Task: estimate the PBEsol on HSE06 geometries result for the C-Cl pair (C_Al–Cl_O) in sapphire (Al2O3) (charge +1, spin 1/2, about C1 symmetry, nucleus: Cl with 3 Al at 2.13 to 2.27 Å and 1 C at 2.39 Å, part of the defect, 2.39 Å from the atom with the most spin) (remark: the sign means little, as η is near 1).
Answer: eQV_zz/h for ³⁵Cl 10.9 MHz

Q: What does ωB97X-D3(BJ) give for gaseous Pt(CH3)CpCl2?
A: The magnitude of the dipole moment is 7.48 D.

Task: estimate the collision theory for hard spheres 5 Å across result for the protolytic cleavage of a ligand from IrCl3 by (CH3)2NNH2 yielding Ir(CH3N(CH3)NH)Cl2 and HCl in the gas phase (remark: not checked against measurements; no saddle was found, and the real rate may be far lower; needs a change of spin, so may be far slower).
Answer: upper-bound log10 k_inf (singlet pathway, T = 100 °C, k_inf in cm3 molecule-1 s-1) -9.5, upper-bound log10 k_inf (singlet pathway, T = 200 °C, k_inf in cm3 molecule-1 s-1) -9.5, upper-bound log10 k_inf (singlet pathway, T = 300 °C, k_inf in cm3 molecule-1 s-1) -9.4 and upper-bound log10 k_inf (singlet pathway, T = 400 °C, k_inf in cm3 molecule-1 s-1) -9.4

Task: estimate the TASK on r²SCAN geometries result for AlN:Se (P63mc, [Se] = 3.0×10²¹ cm⁻³, 6.25% of N sites) (periodic array of neutral dopants, at the undoped r2SCAN lattice, no spin-orbit coupling) (remark: not checked against measurements; the structure may be peculiar to so small a cell).
Answer: mag. moment/dopant 1 μB, local magnetization on Se 0.00 μB and spin moment on the atoms adjacent to Se 0.26 μB

Q: What does r²SCAN give for Pd-doped Σ11 (113)[1-10] symmetric tilt grain boundary in fcc Ir (substituting on the most open Ir site, one solute atom per 0.86 nm²) (remark: this method missed its lab check)?
A: The dopant or impurity segregation energy, bulk Ir substitutional site as zero (negative if trapped) is -0.23 eV.

Task: estimate the HSE06 result for the Hf vacancy in ZrHfO4 (Pc) (net spin 1 μB at charge -1 and 0 μB at charge -2).
Answer: mass-weighted displacement ΔQ between charge states -1 and -2 2.75 amu^½ Å and largest atom displacement on changing charge state, -1/-2 0.25 Å

Q: What does harmonic transition-state theory on rev-vdW-DF2 give for the elementary step MoCl5* → MoCl4* + Cl* on Cl-covered Mo(321) with 7.2 preadsorbed Cl atoms per nm² (1.11 nm² cell) (remark: this method missed its lab check on clean surfaces' barriers; the barrier may be too high, as the path starts above the reactants' lowest state; the layer rearranges into a higher form than its reference, and a lower one may exist; any barrier to entering the layer is left out; no saddle was found on the path)?
A: The common logarithm of the reaction probability per surface collision from the gas phase at 300 °C, layer blocking not included is 0.0.

Q: What does r²SCAN give for Ga_Hf near the a-HfO2/a-In3GaZn2O8 interface (0.1 Å into the amorphous In3GaZn2O8 from interface 1, at a site bonded to 6 O) (remark: one site in one model; the glass itself may hold the carrier; involves a charge at which the stack's own anions bond to each other; the same calculation in HSE06 missed its lab check)?
A: The (+1/-1) charge transition level above the VBM of amorphous In3GaZn2O8 is 0.37 eV.

Task: estimate the HSE06 result for Mn on Si's site in 3C-SiC (F-43m) (3C polytype, charge -2, spin 5/2, about Td symmetry, nucleus: Si with 4 C at 1.82 to 1.90 Å, 3.08 Å from the atom with the most spin, mean of 12 alike) (remark: the isotropic part lacks core polarization).
Answer: ²⁹Si HFC A_xx (principal value of smallest magnitude) -4.73 MHz, ²⁹Si A-tensor principal component of second-largest magnitude -4.98 MHz and ²⁹Si A-tensor eigenvalue of greatest magnitude -6.10 MHz

Q: What does r²SCAN give for BeTe (F-43m) (in tension along [100], other stresses relaxed)?
A: The Be-Te bond length (most elongated bond of this type) under a tensile strain of 27.5% is 2.643 Å.

Q: What does r²SCAN+rVV10//rev-vdW-DF2 give for the reaction Si3H8* → SiH3SiHSiH3* + H* on Si-terminated IrSi(011) (axes b < a < c) precovered with 4.4 PF3 per nm² (1.57 nm² cell) (remark: the same calculation in rev-vdW-DF2 missed its lab check on clean surfaces' barriers; an adsorbate has partly split)?
A: The transition-state energy relative to the separately adsorbed products is 2.23 eV.

Q: What does LAK on r²SCAN geometries give for BP (F-43m) with C on 6.25% of the P sites (2.7×10²¹ cm⁻³) (periodic array of neutral dopants, at the undoped r2SCAN lattice, no spin-orbit coupling) (remark: the same calculation in HSE06 missed its lab check)?
A: The free-hole optical mass m_opt is 0.452 m_0 and the ω_p (unscreened) is 2.86 eV.

Q: What does r²SCAN give for Mo migration by the vacancy mechanism in Au (Fm-3m) (path: the lowest for long-range travel, on Au's site, paired with a vacancy of Au) (remark: the same calculation in PBEsol missed its lab check)?
A: The lowest principal component of the activation elastic dipole tensor, transition state minus the orientation average of the ground state (positive if the crystal expands) is 1.0 eV, the ΔP_2 (ΔP_1 ≤ ΔP_2 ≤ ΔP_3), principal values of the saddle-point elastic dipole minus the orientation-averaged ground-state dipole, positive = expansive is 2.6 eV and the largest eigenvalue of ΔP_ij = P_ij(saddle) − ⟨P_ij(ground state)⟩ averaged over orientations (positive for lattice expansion) is 8.0 eV.

Q: What does binary-encounter-Bethe (BEB) theory on Hartree-Fock orbitals with an ωB97M-V threshold give for gaseous ZnEtI (name: ethyliodozinc) (remark: this method missed its lab check)?
A: The maximum total electron-impact ionization cross section is 13.6 Å².

Task: estimate the rev-vdW-DF2 result for the CH3O* + NH3* → CH3OH* + NH2* step on the (100) surface of HfN with mixed Hf/N termination (remark: this method missed its lab check; a lower minimum lies just before the saddle).
Answer: E_a relative to separately adsorbed reactants 1.03 eV

Q: What does HSE06 ΔSCF on r²SCAN+rVV10 geometries give for a C atom (bonded to 2 H, N and C) of intact adsorbed BuNH2 on non-crystalline SiO2 carrying 4.1 fluorine atoms per nm² of surface (coverage 0.69 per nm²) (remark: its lab check passed, but had no case like this; one small patch, and a learned potential made the glass; the surface is metastable, as it has a lower form)?
A: The E_B(C 1s) (adsorbate-free surface E_vac = 0, calibrated to one experimental line) is 292.65 eV.